DFT results

| crystal | space group | case | theory | remark | result |
|---|---|---|---|---|---|
| L12 CrPt3 | Pm-3m | Pd substituting for Cr, 25% Pd | r2SCAN+rVV10 | - | electronic density of states near the Fermi level (within about 0.4 eV) 1.155 states/eV per atom; degree of spin polarisation around E_F 36.85 %; cell spin magnetic moment 8.818 Bohr magnetons; largest local magnetic moment (spin contribution) 3.139 Bohr magnetons |
| tetragonal Au2Y3Zn | P4/mmm, No. 123 | - | WC | doubtful: it includes the strain energy of another functional's geometry | E_form -0.71 eV atom⁻¹ |